Computed values

compound	case	functional	remark	result
As substituting for Si at the metastable form of the coincidence interface of Si-terminated NiSi2(111) with N-terminated TiN(111)	area per solute 0.88 nm², supercell with 7:12 surface cells, rotation angle 10.9°, in-plane strains in TiN of -2.8% and -2.8%	r2SCAN	not checked against measurements; an idealized interface, with no sites tried inside the TiN; the clean interface may be only metastable; the fracture surfaces are metastable; the conductor would break within itself first	free-surface segregation energy (substitutional, bulk NiSi2 reference, solute on the NiSi2 fracture face, negative = binding) -2.03 eV
Si substituting for Ni at the coincidence interface of Si-terminated NiSi2(111) with O-terminated α-quartz SiO2(0001)	1 antisite/0.88 nm², 7:4 surface-cell match, twist angle 19.1°, strain in SiO2 of 2.4% and 2.4%	r2SCAN	not checked against measurements; an idealized interface, with no sites tried inside the SiO2; the partner has distorted; the conductor would break within itself first; the bare oxygen-rich face may have a lower form	fracture-surface segregation energy of an antisite atom in NiSi2, from a bulk substitutional site to the NiSi2 fracture surface, negative if bound -2.55 eV